Simulation summary

- SrCu2SiS4 (I-42m), (100) surface, 9.2 Å film: r2SCAN+SOC (remark: doubtful: it includes the strain energy of another functional's geometry) surface energy σ 0.44 J m⁻²
- W2IrPt(110) surface (P4/mmm, no. 123), film 9.6 angstroms in thickness: r2SCAN meta-GGA surface energy σ 3.33 J m⁻²
- Pb2SnSTe2(11-20) surface (P-3m1, no. 164), film 8.8 angstroms in thickness: SevenNet-l3i5 (machine-learned potential) surface energy σ 0.20 J m⁻²
- LaPdPb(10-10) surface (P-62m, no. 189), film 6.7 angstroms in thickness: HSE06 hybrid DFT (remark: doubtful: it includes the strain energy of another functional's geometry) surface energy σ 1.05 J m⁻²
- B2 ScAg(110) surface (Pm-3m, no. 221), film 14.4 angstroms in thickness: r2SCAN+rVV10 (remark: doubtful: it includes the strain energy of another functional's geometry) surface energy σ 1.44 J m⁻²
- Ti6WIr5 (Cmmm), (010) surface, 12.9 Å film: DFT (PBEsol) surface energy σ 2.19 J m⁻²
- RuNi5 (Pmmn), (010) surface, 15.0 Å film: PET-OMat-S (machine-learned potential) surface energy σ 2.23 J m⁻²
- SrPuO4(11-20) surface (R-3m, no. 166), film 7.8 angstroms in thickness: r2SCAN meta-GGA (remark: doubtful: it includes the strain energy of another functional's geometry) surface energy σ 0.62 J m⁻²
- Sr2Pt2Al3(001) surface (C2/m, no. 12), film 6.5 angstroms in thickness: HISS (remark: doubtful: it includes the strain energy of another functional's geometry) surface energy σ 1.23 J m⁻²
- KAgSe(100) surface (P4/nmm, no. 129), film 13.3 angstroms in thickness: MACE-MPA-0+D3(BJ) (machine-learned potential) surface energy σ 0.58 J m⁻²
- Co4PdNi(11-20) surface (P3m1, no. 156), film 7.6 angstroms in thickness: HSE06 hybrid DFT (remark: doubtful: it includes the strain energy of another functional's geometry) surface energy σ 1.59 J m⁻²
- Zr2Rh2Ag (P4/mbm), (100) surface, 7.5 Å film: DFT (PBEsol) surface energy σ 2.04 J m⁻²
- MoIr4Cu3Al4(100) surface (C2, no. 5), film 4.1 angstroms in thickness: vdW-DF (remark: doubtful: it includes the strain energy of another functional's geometry) surface energy σ 2.08 J m⁻²
- YScCu (I4mm), (110) surface, 14.1 Å film: SOGGA (remark: doubtful: it includes the strain energy of another functional's geometry) surface energy σ 1.20 J m⁻²
- Mg2Pd2In3(100) surface (C2/m, no. 12), film 9.1 angstroms in thickness: r2SCAN+SOC (remark: doubtful: it includes the strain energy of another functional's geometry) surface energy σ 0.91 J m⁻²
- Ti2Au2C(10-11) surface (R-3m, no. 166), film 10.5 angstroms in thickness: BEEF-vdW (remark: doubtful: it includes the strain energy of another functional's geometry) surface energy σ 1.57 J m⁻²